Computed values

Compound	Case	Functional	Remark	Result
near-interface O vacancy with added NH, for a-La2O3 on a-SiO2	1.8 Å into the a-La2O3 from interface 1	r²SCAN	one site in one model; a lower electronic state wasn't relaxed; the passivant doesn't stay bonded at the defect; its depth differs with its charge; not checked against measurements	NH binding energy referenced to the isolated radical (E_F at the conduction band edge E_C of amorphous La2O3, positive if favorable) 7.69 eV
H-terminated Si(111) (one H per surface Si) after addition of 3.5 HF per nm²	recoil ejection of F from the surface, F bonded to 1 surface Si atom and 0.28 Å lower than the highest atom, initial velocity along the outward normal, 1.15 nm² supercell, T = 0 K	r²SCAN	-	F–Si internuclear separation for the bond holding it to the surface before the recoil is applied 1.59 Å; q_Bader of the kicked F (before the kick) -0.84 e
extra W atom in organosilicate glass (SiCOH) with CH2 as a quarter of its bridges	averaged over the lowest-energy site in each cell	r2SCAN+rVV10 on r2SCAN geometries	not checked against measurements; the glass is a bond-switching model	transition level ε(+/2+) measured from the VBM 0.75 eV; transition level ε(0/+) measured from the VBM 1.94 eV
elementary step Al(Me-amd)(CH3)2* → Al(CH3)2* + Me-amd* on the Co(0001) surface	Me-amd: N,N'-dimethylacetamidinate	optB88-vdW//rev-vdW-DF2	the same calculation in rev-vdW-DF2 missed its lab check; the top lies below the separated reactants or products	forward activation barrier from the adsorbed reactant 0.32 eV; transition-state energy referenced to the vapour-phase reactant -1.42 eV
bare hexagonal La2O3(0001)	Si atom (bonded to N and 3 C; one of 2 alike) of intact adsorbed SiMe3(NHSiMe3), coverage 0.83 per nm²	PBEsol ΔSCF on r2SCAN+rVV10 geometries	its lab check passed, but had no case like this; a little less sure, as it converged slowly	Si 2p3/2 binding energy (referenced to the vacuum level of the adsorbate-free surface, calibrated to one measured line) 105.38 eV
Si4O5N2 glass	reaction Si-N + HBr → Si-Br + H-N of one molecule with one Si-N bond, one representative bond, length 1.73 Å, reacting Si center with 3 O and 1 N neighbors, departing N with 3 Si at 111° and 117° relative to the bond	r2SCAN+rVV10	this method missed its lab check on reaction energies; a learned potential made the glass; the attacked bond doesn't fully break	ΔG of reaction at 25 °C, 1 bar per gas 2.45 eV; ΔG of reaction at 400 °C, 1 bar per gas 3.06 eV; ΔG of reaction at 900 °C, 1 bar per gas 3.84 eV
SiH2Cl2 adsorbed on Ge(110), with one H on each top Ge atom	coverage 0.74 per nm², intact	r2SCAN+rVV10	-	deformation energy of the substrate 0.00 eV; distortion energy of the adsorbate, E_dist,ads 0.00 eV; interaction energy of the deformed adsorbate and surface -0.27 eV; adsorption energy contribution from nonlocal vdW correlation -0.19 eV; change in zero-point vibrational energy on adsorption 0.01 eV; maximum adsorbate vibrational wavenumber (harmonic approximation) 2279 cm-1
gaseous BF2Br	name: bromodifluoroborane	binary-encounter-Bethe (BEB) theory on G0W0 levels//ωB97X-D3(BJ)	not checked against measurements	peak position of the electron-impact ionization cross section 86 eV